First-principles data

| formula | system | functional | remark | result |
|---|---|---|---|---|
| amorphous indium gallium oxide with an atomic In:Ga ratio of 2:1 | Ga atom (bonded to 5 O; 3.07 Å from the defect) at an O vacancy (charge 0; the missing O was bonded to 2 In and 1 Ga; nearest metals Ga at 1.6 Å, In at 1.9 Å, In at 2.6 Å, Ga at 3.1 Å and In at 3.6 Å) | DFT (r2SCAN) | such values missed their lab check; a learned potential made the glass | quadrupole interaction constant C_Q of the ⁷¹Ga nucleus -11.7 MHz; electric field gradient asymmetry parameter 0.78 |
| amorphous gallium zinc oxide with an atomic Ga:Zn ratio of 2:1 | Ga atom (bonded to 4 O; 3.93 Å from the defect) at an O vacancy holding one H (charge +1; as H on metal; the missing O was bonded to 2 Ga and 2 Zn; nearest metals Zn at 1.9 Å, Ga at 1.9 Å, Zn at 2.4 Å, Ga at 2.4 Å and Zn at 3.4 Å) | HSE06 on r²SCAN geometries | such values missed their lab check; a learned potential made the glass; the sign means little, as η is near 1 | quadrupole interaction constant C_Q of the ⁷¹Ga nucleus 13.9 MHz |
| amorphous In-Ga-Zn-O (In:Ga:Zn = 1:2:1) | Ga atom (bonded to 4 O; 3.09 Å from the defect) at interstitial H (charge -1; as a hydroxyl; nearest metals Zn at 2.2 Å, Ga at 2.2 Å, In at 2.7 Å, Zn at 2.8 Å and Ga at 3.1 Å) | HSE06 on r²SCAN geometries | such values missed their lab check; a learned potential made the glass; metals trap two of the electrons, and in HSE06 such forms are almost never as stable as charge +1 | quadrupole interaction constant C_Q of the ⁷¹Ga nucleus 9.2 MHz |
| amorphous gallium zinc oxide with an atomic Ga:Zn ratio of 1:1 | Ga atom (bonded to 4 O; 3.46 Å from the defect) at an O vacancy with one H 2.4 Å away (charge -1; as H on metal; the missing O was bonded to 1 Ga and 2 Zn; the metals nearest to the vacant site are Ga at 1.4 Å, Zn at 1.6 Å, Zn at 1.7 Å, Ga at 3.3 Å and Ga at 3.4 Å) | DFT (r2SCAN) | such values missed their lab check; a learned potential made the glass; metals trap two of the electrons | quadrupole interaction constant C_Q of the ⁷¹Ga nucleus 20.7 MHz; electric field gradient asymmetry parameter 0.18 |
| amorphous In-Ga-Zn oxide (In:Ga:Zn = 1:4:1) | Ga atom (bonded to 4 O at 1.84 to 1.92 Å), defect-free, quenched sample 5 | HSE06 on r²SCAN geometries | such values missed their lab check; a learned potential made the glass | quadrupole interaction constant C_Q of the ⁷¹Ga nucleus 23.8 MHz |
| amorphous gallium zinc oxide with an atomic Ga:Zn ratio of 5:1 | Ga atom (neighbours O at 1.88, 1.92, 1.93 and 1.98 Å; H at 1.66 Å; nearest metal Ga at 2.80 Å; 1.66 Å from the defect) at interstitial H (charge -1; as H on metal; nearest metals Ga at 1.7 Å, Ga at 1.9 Å, Ga at 2.7 Å, Ga at 3.3 Å and Ga at 3.4 Å) | DFT (r2SCAN) | such values missed their lab check; a learned potential made the glass; usually not the lowest form at this charge | quadrupole interaction constant C_Q of the ⁷¹Ga nucleus -16.6 MHz; electric field gradient asymmetry parameter 0.29 |
| amorphous indium gallium oxide with an atomic In:Ga ratio of 1:2 | Ga atom (bonded to 4 O; 3.39 Å from the defect) at an O vacancy (charge +2; the missing O was bonded to 2 In and 1 Ga; nearest metals Ga at 2.1 Å, In at 2.2 Å, In at 2.4 Å, Ga at 2.9 Å and Ga at 3.4 Å) | LAK on r²SCAN geometries | such values missed their lab check; a learned potential made the glass | quadrupole interaction constant C_Q of the ⁷¹Ga nucleus 20.6 MHz |
| amorphous gallium zinc oxide with an atomic Ga:Zn ratio of 1:5 | Ga atom (bonded to 4 O; 2.43 Å from the defect) at interstitial H (charge -1; as a hydroxyl; nearest metals Ga at 2.4 Å, Zn at 2.6 Å, Zn at 2.7 Å, Zn at 2.8 Å and Zn at 2.8 Å) | DFT (r2SCAN) | such values missed their lab check; a learned potential made the glass; metals trap two of the electrons, and in HSE06 such forms are almost never as stable as charge +1; includes a lasting rearrangement of the glass | quadrupole interaction constant C_Q of the ⁷¹Ga nucleus -21.7 MHz; electric field gradient asymmetry parameter 0.12 |
| amorphous In-Ga-Zn-O (In:Ga:Zn = 3:2:1) | Ga atom (bonded to 5 O; 3.69 Å from the defect) at interstitial H (charge -1; as a hydroxyl; nearest metals Ga at 2.4 Å, Ga at 2.5 Å, Zn at 2.5 Å, In at 2.7 Å and In at 2.7 Å) | DFT (r2SCAN) | such values missed their lab check; a learned potential made the glass; it may ionize in a larger cell; metals trap two of the electrons, and in HSE06 such forms are almost never as stable as charge +1 | quadrupole interaction constant C_Q of the ⁷¹Ga nucleus -5.2 MHz; electric field gradient asymmetry parameter 0.74 |
| amorphous In-Ga-Zn-O (In:Ga:Zn = 3:1:1) | Ga atom (bonded to 4 O; 1.80 Å from the defect) at an O vacancy (charge +2; the missing O was bonded to 2 In and 1 Ga; nearest metals Ga at 1.8 Å, In at 2.0 Å, In at 2.5 Å, In at 3.4 Å and Zn at 3.5 Å) | HSE06 on r²SCAN geometries | such values missed their lab check; a learned potential made the glass; includes a lasting rearrangement of the glass | quadrupole interaction constant C_Q of the ⁷¹Ga nucleus 18.1 MHz |
| amorphous Ga2O3 | Ga atom (bonded to 4 O; 3.71 Å from the defect) at an O vacancy holding one H (charge +1; as H on metal; the missing O was bonded to 3 Ga; nearest metals Ga at 1.9 Å, Ga at 2.1 Å, Ga at 2.1 Å, Ga at 3.0 Å and Ga at 3.2 Å) | LAK on r²SCAN geometries | such values missed their lab check; a learned potential made the glass; the sign means little, as η is near 1 | quadrupole interaction constant C_Q of the ⁷¹Ga nucleus 21.8 MHz |
| amorphous In-Ga-Zn-O (In:Ga:Zn = 5:1:6) | Ga atom (bonded to 4 O; 1.68 Å from the defect) at an O vacancy (charge 0; the missing O was bonded to 2 In and 1 Ga; nearest metals In at 1.6 Å, Ga at 1.7 Å, In at 2.4 Å, Zn at 3.3 Å and In at 3.6 Å) | HSE06 on r²SCAN geometries | such values missed their lab check; a learned potential made the glass; it may ionize in a larger cell | quadrupole interaction constant C_Q of the ⁷¹Ga nucleus 11.1 MHz |